{"compound": "MoSe2Te2Ti", "space_group": "#156", "system": "iodine incorporated on the tellurium sublattice (next to 3 Mo), 12.5% I", "method": "optB88-vdW", "density of states within about 0.4 eV of the Fermi energy [states/eV per atom]": 0.577}
{"compound": "B3Mn5", "space_group": "#69", "method": "optPBE-vdW", "density of states within about 0.4 eV of the Fermi energy [states/eV per atom]": 0.857, "degree of spin polarisation around EF [%]": 30.18, "largest single-site spin moment (m_max) [μB]": 1.377}
{"compound": "AgCa2Si3", "space_group": "#69", "system": "palladium incorporated on the silver sublattice, 1 in 4", "method": "rMS-RPBEl", "density of states within about 0.4 eV of the Fermi energy [states/eV per atom]": 0.231}
{"compound": "NiPd2Se4", "space_group": "#74", "system": "neutral antisite nickel on the selenium sublattice (next to 2 Ni and 2 Pd), 28-atom cell", "method": "r2SCAN", "density of states within about 0.4 eV of the Fermi energy [states/eV per atom]": 0.516}
{"compound": "Ni3CuAl4", "space_group": "Pmmm", "system": "neutral Ni-on-Cu antisite, 32-atom cell", "method": "PBEsol", "density of states within about 0.4 eV of the Fermi energy [states/eV per atom]": 0.360}
{"compound": "NiAs-type AlAs", "space_group": "P63/mmc", "system": "Br substituting for As, 1 in 24", "method": "PBEsol", "density of states within about 0.4 eV of the Fermi energy [states/eV per atom]": 0.188}
{"compound": "HfTe6TiZr", "space_group": "#156", "system": "tantalum incorporated on the hafnium sublattice, 1 in 4", "method": "rev-vdW-DF2", "density of states within about 0.4 eV of the Fermi energy [states/eV per atom]": 0.428}
{"compound": "F8OW2", "space_group": "#12", "method": "rVV10", "density of states within about 0.4 eV of the Fermi energy [states/eV per atom]": 0.490}
{"compound": "Al4Cu3Pt5Ru2", "space_group": "#38", "method": "r²SCAN+SOC", "density of states within about 0.4 eV of the Fermi energy [states/eV per atom]": 0.629}
{"compound": "AgCuPt2Sc4", "space_group": "#166", "system": "neutral platinum monovacancy, 32-atom cell", "method": "BEEF-vdW", "density of states within about 0.4 eV of the Fermi energy [states/eV per atom]": 0.793}
{"compound": "A15 SnV3", "system": "molybdenum incorporated on the tin sublattice, 1 in 8", "method": "r2SCAN", "density of states within about 0.4 eV of the Fermi energy [states/eV per atom]": 1.147}
{"compound": "Ti4C2SSe", "space_group": "P-6m2", "method": "r2SCAN", "density of states within about 0.4 eV of the Fermi energy [states/eV per atom]": 0.312}